* Mg2AgPd3Zn2 (Fmmm): PET-OMat-S (machine-learned potential) bulk modulus 104 GPa
* NaSrPb₃B₃N₆ (No. 166): r2SCAN bulk modulus 81 GPa
* Ca₃ZnN (No. 221): HSE12s bulk modulus 50 GPa
* Zr₂TaWSi₂ (No. 31): MACE-MPA-0 (machine-learned potential) bulk modulus 189 GPa
* InAl₂GaAs₂Sb₂ (No. 8): PBEsol bulk modulus 57 GPa
* Fe₁₀Ga₅Sn (No. 71): SevenNet-l3i5 (machine-learned potential) bulk modulus 132 GPa
* BeZnTe₂ (No. 31): r2SCAN bulk modulus 55 GPa
* Rh₃Cu₇ (No. 12): PET-OMat-S (machine-learned potential) bulk modulus 170 GPa
* MgGaAlSe2Te2 (C2): PET-MAD-S 1.6 (machine-learned potential) bulk modulus 34 GPa
* Y₄AlGa₃O₁₂ (No. 2): MACE-MPA-0+D3(BJ) (machine-learned potential) bulk modulus 191 GPa
* Ni2AuCu (I-4m2): EAM (force field) bulk modulus 122 GPa
* Mg₃ZnGe₂Si₂O₁₂ (No. 1): MACE-MPA-0+D3(BJ) (machine-learned potential) bulk modulus 119 GPa
* Ba₂Ca₂P₂O (No. 139): optB88-vdW bulk modulus 53 GPa
* Ti2TaGe2 (P4/mbm): HSE06 bulk modulus 170 GPa
* NiAuSn₄ (No. 123): r2SCAN bulk modulus 83 GPa
* ScNiGa₂ (No. 63): r2SCAN bulk modulus 119 GPa